ZrSi2O6 [C222], at 2 GPa by rigid-ion Morse (force field) -> volume 17 A^3/atom
NbTaN₂ [P-6m2] by PET-OMat-S (machine-learned potential) -> volume 11 A^3/atom